Computed values

Compound & Symmetry & Case & Theory & Remark & Result \\
\hline
clean (111) surface of iridium & - & F atom (bonded to Ir of the surface; one of 3 alike) of reacted SF6 (split into F3S (on Ir) and 3 × F (on Ir)), adsorbed at a surface density of 0.98 × 10¹⁴ per cm² & r2SCAN+rVV10 & other products may be lower & adsorbate–substrate bond distance d(F–Ir) 1.97 Å; perpendicular height above the outermost heavy atom of the adsorbate-free substrate 2.0 Å \\
2H-tungsten diselenide & - & Bi$_\text{W}$ defect & DD-RSH-CAM & - & shortest Bi–Se separation, defect charge +1 2.71 Å; Bi off-site displacement, q = +1 0.08 Å; shortest Bi–Se separation, defect charge 0 2.70 Å; Bi off-site displacement, q = 0 0.24 Å; shortest Bi–Se separation, defect charge -1 2.72 Å; Bi off-site displacement, q = -1 0.25 Å \\
zinc-blende indium arsenide & F$\bar{4}$3m, #216 & Ca$_\text{In}$ defect & r2SCAN+rVV10 & - & shortest Ca–As separation, defect charge 0 2.78 Å; Ca off-site displacement, q = 0 0.65 Å; shortest Ca–As separation, defect charge -1 2.74 Å; Ca off-site displacement, q = -1 0.24 Å \\
a 3-layer stack of MoSe2 in AbA BcB AbA stacking & - & sites lettered from the bottom, anions in capitals, doped by two symmetric gates, carriers at 300 K, atoms held fixed & rev-vdW-DF2 & not checked against measurements & fraction of the 2DHG in layer 1 from the bottom at sheet density p$_s$ = 3×10¹³ cm⁻² 0.22; fraction of the 2DHG in layer 2 from the bottom at sheet density p$_s$ = 3×10¹³ cm⁻² 0.56; fraction of the 2DHG in layer 3 from the bottom at sheet density p$_s$ = 3×10¹³ cm⁻² 0.22; fraction of the 2DHG in layer 1 from the bottom at sheet density p$_s$ = 1×10¹³ cm⁻² 0.20; fraction of the 2DHG in layer 2 from the bottom at sheet density p$_s$ = 1×10¹³ cm⁻² 0.60; fraction of the 2DHG in layer 3 from the bottom at sheet density p$_s$ = 1×10¹³ cm⁻² 0.20 \\
Tl & Fm-3m & r2SCAN structure & r²SCAN & the lattice has imaginary phonons at 295 K in one or more functionals & ballistic-limit conductance per cross-sectional area, current crossing the (001) plane 0.926 ×10¹⁵ S/m²; ballistic-limit conductance per cross-sectional area, current crossing the (110) plane 0.896 ×10¹⁵ S/m²; ballistic-limit conductance per cross-sectional area, current crossing the (111) plane 0.950 ×10¹⁵ S/m² \\
the aqueous cleavage of the Si-Si bond of Si(OSiH3)(SiH3)2-SiH3 (a cluster model of silicon under its native oxide) by HF2⁻ & - & 3 further explicit waters, etchant at 1 mol/L, direct path with no adduct & LC-ωPBE-D3(BJ)/SMD//B3LYP-D4 & this method missed its lab check & ΔG of the reactant complex vs. separated reactants (25 °C) 33.8 kJ/mol; Gibbs energy change ΔG at 25 °C on going from the separate reactants to the first transition state (in which Si–F forms, Si–Si breaks and H is transferred) 120.6 kJ/mol; relative Gibbs energy ΔG of the intermediate (bond cleaved, incoming group bound to the central atom, 25 °C, separated reactants as zero) 97.8 kJ/mol; free energy of the product complex with respect to the isolated reactants at 25 °C -67.3 kJ/mol \\
gas-phase reaction [SrEt2]2 → 2 SrEt2 & - & - & a collision-limit estimate on PBE0-D3(BJ) & not checked against measurements & log10 of an upper bound on the high-pressure rate constant in s⁻¹ at 200 °C -6.8; log10 of an upper bound on the high-pressure rate constant in s⁻¹ at 300 °C -2.4; log10 of an upper bound on the high-pressure rate constant in s⁻¹ at 400 °C 0.7 \\
monoclinic GaAl$_7$N$_8$ & Cm, #8 & La$_\text{Ga}$ defect, chemically ordered alloy & r2SCAN with HSE06 band edges & - & highest stable charge state 1 e; lowest stable net charge 0.00 e \\
gaseous PbOF2 & - & name: difluorooxolead & ωB97X-D3(BJ) & - & Pb-O internuclear distance 1.892 Å; distance from the lead centre to a ligand fluorine atom 1.991 Å; angle subtended at Pb by two F atoms 93 degrees; narrowest F–Pb–O angle 133 degrees; widest angle at lead between Pb–F and Pb–O bonds 134 degrees \\
Mg- and Mo-codoped o-ZrO$_2$ (Pca2₁), Mg at 3.12% and Mo at 3.12% of the cation sublattice & - & zero pressure, one Zr$_{30}$MgMoO$_{64}$ SQS & GGA-PBEsol & not checked against measurements & computed band gap E$_g$ (counting any defect levels) 1.8 eV \\
pristine W(110) compared with an amorphous Si$_3$N$_4$ surface carrying 4.3 NH$_2$ and 4.3 NH groups per nm² & - & initial uptake of tetrakis(dimethylamido)molybdenum after the inhibitor aniline (100 Pa; a full layer wherever it stays), precursor gas at 10 Pa & transition-state theory on r2SCAN+rVV10 (no better than guessing on published processes) & this method missed its lab check on sticking probabilities; first steps on ideal surfaces, not a film's selectivity; one patch of a glass that a learned potential made; the reference surface relaxed to a lower form; the slab has a lower form; this approach missed its lab check on selectivity; uptake on W(110) may be too high & base-10 logarithm of the uptake rate on W(110) relative to Si$_3$N$_4$ at 150 °C 0.0; base-10 logarithm of the uptake rate on W(110) relative to Si$_3$N$_4$ at 250 °C -0.7; base-10 logarithm of the uptake rate on W(110) relative to Si$_3$N$_4$ at 350 °C -1.1 \\
O vacancy in amorphous In–Ga–Zn–O with a cation ratio In:Ga:Zn of 2:1:2 & - & realization no. 6 of the 161-atom cell, electron chemical potential at the CBM, atomic reference ½O$_2$ & DD-PBE0 & a learned potential made the glass; not checked against measurements & formation energy of the most favorable site in the +2 charge state 2.43 eV; formation energy of the most favorable site in the 0 charge state 2.51 eV \\